Simulation summary

Task: estimate the PBEsol result for a neutral Al antisite on the In site (site 1 of 3) in rhombohedral In3AlO6 (indium aluminum oxide) [R3] (40-atom cell, from the pure elements) (remark: doubtful: it includes the strain energy of another functional's geometry).
Answer: defect formation enthalpy ΔHf -2.85 eV

Q: What does PBEsol give for a neutral O monovacancy in spinel Co3O4 (28-atom cell, O-rich)?
A: The defect formation enthalpy ΔHf is 3.57 eV.

Q: What does r2SCAN+D3(BJ) give for a neutral Mo monovacancy (next to 2 S and 4 Se) in orthorhombic Mo2SSe3 [Imm2] (24-atom cell, from the pure elements)?
A: The defect formation enthalpy ΔHf is 6.14 eV.

Q: What does PBE give for neutral H at an interstitial site in tetragonal W2B (tungsten boride) [I4/mcm] (under -2% of biaxial strain in the (001) plane, 24-atom cell, B-rich)?
A: The defect formation enthalpy ΔHf is 0.88 eV.

Q: What does PBEsol give for a neutral Se antisite on the Sn site (next to 5 S and 1 Se) in monoclinic Sn2Zr2S5Se3 [Cm] (24-atom cell, from the pure elements)?
A: The defect formation enthalpy ΔHf is 1.71 eV.

Q: What does LDA give for a neutral Al antisite on the Ga site in trigonal GaAlN2 (gallium aluminum nitride) [P3m1] (under -2% of biaxial strain in the (0001) plane, 36-atom cell, from the pure elements) (remark: doubtful: it includes the strain energy of another functional's geometry)?
A: The defect formation enthalpy ΔHf is -1.89 eV.

Task: estimate the PBEsol result for a neutral In monovacancy (site 1 of 6) in triclinic In3As2Sb [P1] (24-atom cell, from the pure elements).
Answer: defect formation enthalpy ΔHf 2.10 eV

Q: What does SCAN give for neutral H at an interstitial site in hexagonal GaTi6BSb [P-6] (27-atom cell, from the pure elements) (remark: doubtful: it includes the strain energy of another functional's geometry)?
A: The defect formation enthalpy ΔHf is -0.78 eV.

Q: What does r2SCAN give for a neutral Ga antisite on the In site in tetragonal InGaAl2N4 (indium gallium aluminum nitride) [P-42m] (32-atom cell, from the pure elements)?
A: The defect formation enthalpy ΔHf is -1.45 eV.

Q: What does rev-vdW-DF2 give for a neutral Ge-on-Te antisite (next to 6 Ge) in ScGe2SbTe5 [P3m1] (36-atom cell, from the pure elements) (remark: doubtful)?
A: The defect formation enthalpy ΔHf is 1.62 eV.

Task: estimate the PET-OMat-S (machine-learned potential) result for a neutral In antisite on the As site (site 2 of 2) in monoclinic AlIn4P3As2 [Cm] (30-atom cell, from the pure elements).
Answer: defect formation enthalpy ΔHf 2.01 eV

Task: estimate the r2SCAN+D3(BJ) result for a neutral P vacancy in zinc-blende AlP [F-43m] (54-atom cell, P-rich).
Answer: defect formation enthalpy ΔHf 4.87 eV